Computed values

Within r2SCAN, cadmium(II) selenide (CdSe) (space group F-43m) (in tension along [111], other stresses relaxed) is found to have an ε<sub>trans</sub> along [1-10] at ε<sub>axial</sub> = +1% of -0.3 %, an ε<sub>trans</sub> along [1-10] at ε<sub>axial</sub> = +2.5% of -0.8 %, an ε<sub>trans</sub> along [1-10] at ε<sub>axial</sub> = +5% of -1.5 %, an ε<sub>trans</sub> along [1-10] at ε<sub>axial</sub> = +7.5% of -2.1 %, an ε<sub>trans</sub> along [1-10] at ε<sub>axial</sub> = +10% of -2.7 % and an ε<sub>trans</sub> along [1-10] at ε<sub>axial</sub> = +12.5% of -3.2 %.